We ran HSE03 on CsNbS2 (P-6m2, hexagonal) and found that its calculated E_g is 0.47 eV.

When ScGaN2 (Cmmm) is calculated with HSE06, the calculated E_g is 2.23 eV.

We ran HSE06 on Sn2PbSi (P3m1) (at 1.5 GPa) and found that its calculated E_g is 0.00 eV.

We ran MGGAC on mercury(II) cyanamide (P21/c, monoclinic) and found that its calculated E_g is 2.28 eV.

We ran HSE06 on ordered HgSe0.75Te0.25 (Pmm2, orthorhombic) (in the unit cell of Cd4Se3Te) and found that its calculated E_g is 0.00 eV.

When Zr2CrN (P-3m1, trigonal) is calculated with AM05, the calculated E_g is 0.00 eV.

When ordered Zr1.5Hf0.5N (Amm2, orthorhombic) (in the unit cell of Zr3TiN2) is calculated with HSE06, the calculated E_g is 0.00 eV.

When CoBiS (Pmn21, orthorhombic) ((010) in-plane biaxial strain of +0.75%) is calculated with HSE06 (remark: doubtful), the calculated E_g is 0.31 eV.